DFT results

PBE run on AlB2-type YB2, lanthanum incorporated on the yttrium sublattice, 1/8 substitution finished: substitution energy E_sub = 1.65 eV
r²SCAN+D3(BJ) run on trigonal NbWS2Se2 [P3m1], phosphorus incorporated on the selenium sublattice (next to 3 Nb), 1/8 substitution finished: substitution energy E_sub = 1.66 eV